DFT results

| Formula | System | Functional | Remark | Result |
|---|---|---|---|---|
| a Ga vacancy near the interface of HfO2 on GaAs(110) | 5.0 Å into the GaAs from interface 2, the lower (110) face of GaAs against HfO2, at a site bonded to 4 As | r2SCAN meta-GGA | one site in one model; a metastable level in HSE06; the defect moves or rebonds away from this site; the same calculation in HSE06 missed its lab check | thermodynamic charge-state transition energy (+1/0) from the valence band top of GaAs 0.51 eV |
| near-interfacial As vacancy in the Al₂O₃/GaAs(001) heterostructure (Ga-terminated substrate) | 1.7 Å deep in GaAs, from interface 1 at its cation-terminated top (001) face bordering Al₂O₃ | HISS | one site in one model; a metastable level in HSE06; the defect moves or rebonds away from this site; the same calculation in HSE06 missed its lab check | thermodynamic charge-state transition energy (-2/-3) from the valence band top of GaAs 0.67 eV |